Calculations on PtCaSiGe2 [I4mm] ((110) plane strained biaxially by +2.4%) with SCAN+rVV10 yield an average volume per atom of 18.9 A^3/atom.
Calculations on GaCuMg4 [I422] (biaxially strained by +3% in the (100) plane, cell otherwise fixed) with PBEsol yield a min. optical phonon freq. at Γ (imag. as negative) of 102.1 cm⁻¹.
Calculations on ZnAu2GeS4 [I-4] with mBJ yield a hole effective mass mh* harmonically averaged over directions of 0.644 mₑ.
With MACE-MPA-0+D3(BJ) (machine-learned potential), we obtain for Sr3BaO8 [Immm] an average volume per atom of 15.2 A^3/atom.
With r2SCAN, we obtain for PbZrSr2O6 [Pm] (remark: without LO-TO splitting) a highest-frequency Γ mode without LO–TO splitting of 740 cm⁻¹.
With revTPSS, we obtain for Zn2MgSeTe2 [P3m1] a formation energy from the elements of -0.59 eV/atom.
Calculations on InBPSb [R3m] with r2SCAN yield a ρ of 5.357 g/cm³, a mean NN distance of 2.278 Å, a lattice parameter along the a axis of 3.520 Å, a c-axis length of 48.25 Å and an average B-site bond length (4 nearest neighbors) of 2.148 Å.
With TASK, we obtain for Mg3Hg3Se5Te [P3m1] a theoretical minimum direct energy gap of 0.877 eV.